Simulation summary

| Formula | Symmetry | System | Functional | Remark | Result |
|---|---|---|---|---|---|
| Al3GaN2P2 | P3m1 | substitutional B on the Ga site, 1 in 4 | DFT (PBEsol) | doubtful: the cell isn't fully relaxed | ΔE_sub -0.47 eV |
| Co3Ni5 | Cmmm | substitutional Au on the Ni site (site 3 of 3), 1 in 20 | DFT (r2SCAN) | - | average DOS within approximately ±0.4 eV of the Fermi level 0.929 states/eV per atom; spin polarisation in the vicinity of the Fermi level -71.51 %; net spin magnetization integrated over the cell 35.67 μ_B; highest spin magnetic moment among all atomic sites 1.958 μ_B |
| AgInSn2 | P4/mmm | substitutional Cd on the Ag site, 1 in 9 | DFT (r2SCAN) | doubtful: the k-mesh, or the interpolation on it, may be too coarse | lattice constant a 3.342 Å; lattice constant c 8.818 Å; change in average atomic volume 0.431 % |
| GeV7 | I4/mmm | - | DFT (LDA) | - | average DOS within approximately ±0.4 eV of the Fermi level 1.281 states/eV per atom |
| CuSb2Ti5 | C2/c | - | r²SCAN+rVV10 | - | average DOS within approximately ±0.4 eV of the Fermi level 1.051 states/eV per atom |
| Zn4TeS3 | P-43m | - | Stillinger-Weber (force field) | - | alloy formation enthalpy from the F-43m parent compounds ZnS and ZnTe 45.20 meV per atom |
| NTiZr3 | C2/m | - | DFT (LDA) | - | average DOS within approximately ±0.4 eV of the Fermi level 1.022 states/eV per atom |
| Ta4W5 | P-3m1 | - | EAM (force field) | - | average volume per atom 16.7 Å³ per atom |